Simulation summary

At the rev-vdW-DF2 level, a bilayer of MoSSe (Se-Mo-S from the bottom) on WSe2 in AbA AcA stacking (sites lettered from the bottom, anions in capitals, strained to a common lattice) (remark: not checked against measurements; sensitive to the choice of valence shells) shows an energy relative to AbA BaB stacking of 73.39 meV per unit cell and an interlayer spacing between the facing atomic planes of 3.761 Å. At the LDA level, a bilayer of H-WSTe (S-W-Te from the bottom) on MoSe2 in AbA AcA stacking (sites lettered from the bottom, anions in capitals, strained to a common lattice) (remark: not checked against measurements) shows an energy relative to AbA BaB stacking of 71.27 meV per unit cell, an interlayer spacing between the facing atomic planes of 3.649 Å and an electrostatic potential step (vacuum above minus below) of 1343.3 mV.